DFT results

Crystal	Symmetry	System	Method	Remark	Result
Al3Be17Co4	R3m	-	r2SCAN meta-GGA	the magnetic order is undecided	max. atomic moment 0.77 μB; saturation magnetisation μ_0M_s 0.00 T; absolute spin polarisation at the Fermi level 0.00 %; energetic preference for ferromagnetism over the lowest-lying alternative ordering -2 meV per magnetic atom
Nb4MoGaAl2	I4/mcm	spin-orbit: if heavy	r2SCAN with the coupling to phonons	-	linear specific heat coefficient γel (r2SCAN, incl. any SOC correction) 29.41 mJ/(mol K²)
VAsO3	R-3	temperature: 300	r2SCAN+rVV10	without scattering by spins	directionally averaged lattice thermal conductivity κl at 300 K for a monoisotopic composition (Peierls–Boltzmann equation, r2SCAN) 25.00 W/m·K
YKTe4	P4/nbm	(001) facet	r2SCAN+rVV10	-	E_vac − E_VBM 1.56 eV
Ti4SiC3 MAX phase	-	-	isotropic Eliashberg theory in PBEsol	-	superconducting transition temperature from isotropic Eliashberg theory 0.4 K
ZrPo3	P2_1/m	-	r2SCAN+rVV10	-	magnetic moment per atom 0.00 μ_B/atom
Cs3AlCH2Te2	Pbca	-	r2SCAN meta-GGA	-	V/N 32.5 Å³/atom
VMgS2	R-3m	temperature: 300, mass of: V, mass: 24.3	Boltzmann equation in r2SCAN+rVV10, with V's mass set to 24.3	without scattering by spins	Tr(κph)/3 at T = 300 K from the phonon Boltzmann equation at the r2SCAN level, with one atomic species assigned a different mass 19.14 W/m·K; r2SCAN Boltzmann-transport lattice thermal conductivity κl along the best-conducting direction at 300 K after mass substitution on one element 19.63 W/m·K; smallest principal component of the lattice thermal conductivity tensor at 300 K from the Boltzmann transport equation with r²SCAN and a modified mass for one element 18.14 W/m·K; κ_lat anisotropy ratio (max/min) at 300 K from the r2SCAN phonon BTE with mass substitution on a single element 1.08; orientationally averaged lattice thermal conductivity κl at 300 K with monoisotopic elements and mass substitution on one species (Peierls–Boltzmann equation, r2SCAN) 20.00 W/m·K; κph,a (300 K, r2SCAN BTE, modified mass for one atomic species) 19.63 W/m·K
Ir4RhLi5	P-6m2	-	r2SCAN+rVV10	the magnetic order is undecided	max. atomic moment 0.32 μB; saturation magnetisation μ_0M_s 0.02 T; absolute spin polarisation at the Fermi level 6 %; energetic preference for ferromagnetism over the lowest-lying alternative ordering 0.0 meV per magnetic atom
Zn3SiP2Se2	P-4m2	-	r2SCAN+rVV10	-	density 4.50 g/cm^3; E_hull (compound itself excluded from the hull) 45 meV per atom; E_coh 3.36 eV/atom
SrC3Br	P2_1/m	-	r2SCAN meta-GGA	-	density 4.29 g/cm^3; E_hull (compound itself excluded from the hull) 17 meV per atom; E_coh 5.96 eV/atom; N(EF) 0.11 per eV per atom
ScHgCsSe3	Cmcm	-	HSEsol	-	calculated smallest direct band-gap energy Eg,dir 2.23 eV; calculated E_gap with SO coupling 2.13 eV; density 5.92 g/cm^3; E_hull (compound itself excluded from the hull) 29 meV per atom
PbAgF3	Pnma	-	r2SCAN+rVV10	-	formation enthalpy -1.93 eV/atom
Ga6Cu6Zr	Immm	(031) facet	r2SCAN meta-GGA	-	work function Φ 4.42 eV
gallium orthovanadate	Pmn2_1	-	r2SCAN+U	-	magnetic moment per atom 0.00 μ_B/atom
InTeSe	P21/c	(100) surface	r2SCAN+rVV10	-	E_vac − E_VBM 5.53 eV